DFT results

Q: What does r²SCAN+rVV10 give for Mn4VS5 (I4/m)?
A: The volume per atom is 17 A^3/atom.